{"formula": "tetragonal Mn2CoAlC", "sg": "P4/mmm, tetragonal", "xc": "r²SCAN", "bulk modulus B_0 [GPa]": 138}
{"formula": "monoclinic CuMgNiO3", "sg": "Cm, monoclinic", "xc": "r2SCAN+U", "bulk modulus B_0 [GPa]": 174}